Calculations on Ir3Co4 in I4/mmm, tetragonal with PET-OMat-S (machine-learned potential) yield a ΔH_f of 0.06 eV atom⁻¹.

Calculations on HfZrTa2Si2 in I4mm, tetragonal with PET-OMat-S (machine-learned potential) yield a ΔH_f of -0.68 eV atom⁻¹.

With r2SCAN+rVV10, we obtain for LiCrGe2O6 in C2/c a ΔH_f of -2.09 eV atom⁻¹.

Calculations on ZrPt2Se4Te2 in Cm, monoclinic with optB88-vdW (remark: doubtful: it includes the strain energy of another functional's geometry) yield a ΔH_f of -0.60 eV atom⁻¹.

Calculations on LuBiO3 in Pnma with WC (remark: doubtful: it includes the strain energy of another functional's geometry) yield a ΔH_f of -2.40 eV atom⁻¹.

Calculations on Ti2NbNi3Cu3Al3 in Imm2, orthorhombic with GGA-PBEsol yield a ΔH_f of -0.44 eV atom⁻¹.

With r²SCAN, we obtain for Ca4Sn2N in I4_1/amd, tetragonal a ΔH_f of -0.86 eV atom⁻¹.

Calculations on RuSn4 in Ccce, orthorhombic with GGA-PBEsol yield a ΔH_f of -0.12 eV atom⁻¹.

Calculations on MgZr2Pt in P4mm, tetragonal with PET-OMAD-S (machine-learned potential) yield a ΔH_f of -0.51 eV atom⁻¹.

Calculations on Li2ScSbS4 in P2/m, monoclinic with MACE-MPA-0+D3(BJ) (machine-learned potential) yield a ΔH_f of -1.35 eV atom⁻¹.

Calculations on ordered Mg0.5Zn0.5Se in I-42d, tetragonal with DFT-LDA (remark: doubtful: it includes the strain energy of another functional's geometry) yield a ΔH_f of -0.93 eV atom⁻¹.

Calculations on SnAsTe3 in R3m with r2SCAN+rVV10 yield a ΔH_f of -0.09 eV atom⁻¹.

Calculations on Fe5Pt2PdNi2 in Pmmm, orthorhombic with GGA-PBEsol yield a ΔH_f of -0.09 eV atom⁻¹.

As measured, Sb2S3 (stibnite, Pnma) has a formation enthalpy of -0.3138 eV/atom (298.15 K). Calculations on Sb2S3 in P21/m with rVV10 yield a ΔH_f of -0.34 eV atom⁻¹.

Calculations on MgNi5AsP in C2/c, monoclinic with DFT-LDA (remark: doubtful: it includes the strain energy of another functional's geometry) yield a ΔH_f of -0.38 eV atom⁻¹.

Calculations on Al2Ga2NPAs2 in C2, monoclinic with PET-MAD-S 1.6 (machine-learned potential) yield a ΔH_f of -0.54 eV atom⁻¹.

With r2SCAN-L, we obtain for Ba5Cd6 in P-6m2, hexagonal (remark: doubtful: it includes the strain energy of another functional's geometry) a ΔH_f of -0.30 eV atom⁻¹.

With PET-OMat-S+D3(BJ) (machine-learned potential), we obtain for ordered SnS1.2Se0.8 in C2/m, monoclinic a ΔH_f of -0.48 eV atom⁻¹.

Calculations on Hf2Nb2Ta3TiC8 in P1, triclinic with HSE (remark: doubtful: it includes the strain energy of another functional's geometry) yield a ΔH_f of -0.87 eV atom⁻¹.

With PET-OMAD-S+D3(BJ) (machine-learned potential), we obtain for Al2SnIBr5 in P1 a ΔH_f of -1.03 eV atom⁻¹.

Calculations on BaPtAuAsSb in P4/nmm with PET-OMat-S (machine-learned potential) yield a ΔH_f of -0.71 eV atom⁻¹.

With GAM, we obtain for Hf4CuAg3Ge8 in I-42m, tetragonal (remark: doubtful: it includes the strain energy of another functional's geometry) a ΔH_f of -0.20 eV atom⁻¹.

When TaB2 (hexagonal, P6/mmm) is measured, the formation enthalpy is -209.2 kJ/mol (298 K). With r2SCAN+D3(BJ)+SOC, we obtain for TaB2 in I4_1/amd, tetragonal (remark: doubtful: it includes the strain energy of another functional's geometry) a ΔH_f of -0.69 eV atom⁻¹.

Calculations on Co4PdAl5 in P4/mmm, tetragonal with r²SCAN yield a ΔH_f of -0.60 eV atom⁻¹.

Calculations on Hf4C2AsS in P-6m2, hexagonal with GGA-PBEsol yield a ΔH_f of -1.24 eV atom⁻¹.

With GGA-PBEsol, we obtain for Ti2CuAlPt in Amm2, orthorhombic a ΔH_f of -0.54 eV atom⁻¹.

With N12, we obtain for Ta3Mo in C2/m, monoclinic (remark: doubtful: it includes the strain energy of another functional's geometry) a ΔH_f of -0.09 eV atom⁻¹.

Calculations on CsKO8Cl2 in R-3m, rhombohedral with WC (remark: doubtful: it includes the strain energy of another functional's geometry) yield a ΔH_f of -0.69 eV atom⁻¹.

With SOGGA, we obtain for Pd2Pt6Si in Immm, orthorhombic a ΔH_f of -0.21 eV atom⁻¹.

Calculations on Zr6O3N in R3, rhombohedral with GGA-PBEsol yield a ΔH_f of -2.11 eV atom⁻¹.

With r²SCAN, we obtain for InGaAl3P5 in Imm2 a ΔH_f of -0.62 eV atom⁻¹.

Calculations on Co2ZrGe2 in I4/mmm, tetragonal with r2SCAN+rVV10 yield a ΔH_f of -0.45 eV atom⁻¹.